Indium replacing magnesium (In_Mg) (4-fold site) in rhombohedral Mg4RbSb3 (R-3m, no. 166) (1 in 16) was studied in HSE06, where its substitution energy E_sub equals 1.28 eV.